Compound & Symmetry & Case & Method & Remark & Computed E$_{g}$ [eV] & lab value \\
\hline
monoclinic Ag$_{8}$SbAsP & C2 & - & GGA-PBEsol & - & 0.00 & - \\
tetragonal MgPd$_{5}$Al$_{4}$(110) surface & P4/mmm & d$_{slab}$ = 4.3 Å & HSE & - & 0.00 & - \\
LaTaSi3 & P63/mmc & - & HSE & - & 0.00 & - \\
orthorhombic HfNb$_{2}$B$_{4}$ & Immm & - & PBEsol+DMFT & - & 0.00 & - \\
orthorhombic CdZn$_{2}$Te$_{3}$(010) surface & Imm2 & d$_{slab}$ = 6.6 Å & vdW-DF2 & - & 1.36 & - \\
Sc$_{3}$SiN & - & slab cut parallel to the (100) plane, ca. 9 Å thick, in the ordered crystal's own setting & r²SCAN & - & 0.00 & - \\
tetragonal Zn$_{5}$S$_{4}$Se(100) surface & I$\bar{4}$m2 & d$_{slab}$ = 7.7 Å & r²SCAN & - & 2.78 & - \\
β-RhBi$_{2}$(010) surface & - & d$_{slab}$ = 12.8 Å & r²SCAN & - & 0.00 & bulk RhBi2 (phase not stated): band gap 0 eV (a metal, no gap) \\
PdNi3B2 & Fmm2 & (110) surface, 3.7 Å film & SCAN+rVV10 & - & 0.00 & - \\
tetragonal Ca$_{2}$AsH(001) surface & P4/nmm & d$_{slab}$ = 8.1 Å & HSE & - & 2.06 & - \\
tetragonal silver monochloride(110) surface & P4$_{2}$/mnm & d$_{slab}$ = 7.5 Å & HISS & doubtful: the cells may differ in a second way, such as a distortion that only some of them made, so their differences needn't come from the stated change & 4.01 & bulk AgCl (Fm-3m): band gap 3.3 eV (approximate) \\
hexagonal VIr$_{3}$(10$\bar{1}$0) surface & P6$_{3}$/mmc & d$_{slab}$ = 9.4 Å & HSE & - & 0.00 & - \\
gamma-palladous chloride & - & - & PBEsol+DMFT & - & 0.72 & - \\
monoclinic La$_{8}$SiGe$_{7}$ & Cm & - & HSE & - & 0.00 & - \\
Ti$_{2}$Ta & - & slab cut parallel to the (10$\bar{1}$1) plane, thickness ~9 Å, Hf replacing the outermost Ti atoms & WC & - & 0.00 & - \\
VPd$_{3}$Cu$_{2}$ & - & slab cut parallel to the (101) plane, thickness ≈ 13 Å, indexed as {301} in the underlying tetragonal cell & HSE & - & 0.00 & - \\